| Crystal | Space group | System | Theory | Remark | Result |
|---|---|---|---|---|---|
| H3O⁺-mediated Si–O bond hydrolysis in Si(OSiH3)2Cl–OSiH3 (SiO2 cluster model) in aqueous solution | - | microsolvated by 3 extra waters, 1 mol/L etchant, associative route, not the most favorable path found | LC-ωPBE-D3(BJ)/SMD//B3LYP-D4 | this method missed its lab check; a structure keeps a stray imaginary mode; probably too high, as the hydronium must stay beside the bond | largest free energy barrier at 25 °C measured from the reactants or any preceding minimum 120.5 kJ mol⁻¹ |
| Re | P63/mmc | Pd on Re's site at the I2 stacking fault on (0001) | RPBE on r2SCAN geometries | not checked against measurements | ΔE_seg (site adjacent to the fault plane, nearest position, negative = segregation favored) 0.171 eV; segregation energy at the lowest-energy site near the fault (negative = bound) 0.004 eV |
| free-standing HfO2 slab (parent phase: non-polar orthorhombic Pbcn, orientation: (011), cation layers: 5) | - | indices defined for lattice constants 4.9, 5.7, 5.2 Å, nothing adsorbed | one-shot HSE06 on r2SCAN+rVV10 orbitals and geometries | not checked against measurements; it may have no barrier to the lower form; only metastable | surface energy γ (mean of both faces) 1.77 J/m²; energy with respect to the bulk monoclinic (P21/c) phase 900.0 meV per cation |
| CoSi2 | Fm-3m | free-standing 0.51 nm thick (111) film, 5 atomic layers, both faces Si-terminated and cut 1.53 Å above the next Si layer, 300 K, current along [1-21] | r2SCAN | not checked against measurements | ballistic conductance divided by width (G_b/W) 5.92 G₀/nm; ballistic conductance per unit cross-sectional area 0.898 ×10¹⁵ S/m²; per-area ballistic conductance ratio (G/A)/(G/A)_bulk 1.11; σ/σ_bulk (same constant τ) 0.927 |
| indium(III) arsenide (InAs) | - | Si_In, at the chemical-potential limit giving the lowest formation energy, Δμ(Si) = -0.14 eV, Δμ(In) = -0.64 eV (elemental references) | r2SCAN+rVV10 with HSE06 band edges | not checked against measurements | formation energy E_f of the defect with charge +1 for a Fermi level at the top of the valence band -0.13 eV; formation energy with the Fermi level at midgap 0.08 eV |
| pentatitanium trisilicide (Ti5Si3) | P63/mcm, #193 | N_i | r2SCAN | - | relaxation volume V_rel calculated with a supercell of 192 lattice sites -2.5 Å³; shortest defect–Ti distance 2.15 angstrom |
| gas-phase reaction SiI3CH3 → SiI2CH3 + I | - | - | a collision-limit estimate on r2SCAN-D4//PBE0-D3(BJ) with Lindemann falloff | not checked against measurements | log10 of the upper-bound rate coefficient in s⁻¹ (300 °C, 100 Pa N2 buffer gas) -7.8 |
| carbon (C) | Fd-3m, #227 | N_i, charge 0, spin 1/2, about C2v symmetry, nucleus: C with 4 C at 1.42 to 1.58 Å, 1.42 Å from the atom with the most spin, mean of 2 alike | r2SCAN on HSE06 geometries | in a test radical the isotropic part was over 25% off the all-electron value | ¹³C isotropic hyperfine parameter a_iso -26.9 MHz; ¹³C anisotropic hyperfine parameter b (A∥ = a + 2b) -1.34 MHz |